compound	symmetry	system	method	remark	result
W3Ni2	No. 139	-	WC	doubtful	average DOS within approximately ±0.2 eV of the Fermi level 0.380 states/eV per atom
GaBNP	P3m1	-	rev-vdW-DF2	-	average DOS within approximately ±0.2 eV of the Fermi level 0.166 states/eV per atom; mean carrier speed at the Fermi energy 11.56 10⁵ m/s
PtNiSi	No. 119	-	DFT (r2SCAN)	-	average DOS within approximately ±0.2 eV of the Fermi level 0.489 states/eV per atom; mean carrier speed at the Fermi energy 5.823 10⁵ m/s
FeNiO2	No. 123	biaxial ε∥ = -1.5%, (001) plane	DFT-PBE	-	average DOS within approximately ±0.2 eV of the Fermi level 0.957 states/eV per atom; mean carrier speed at the Fermi energy 1.315 10⁵ m/s; spin polarisation of the electronic states near the Fermi level -91.29 %; largest single-site spin moment (m_max) 3.686 μB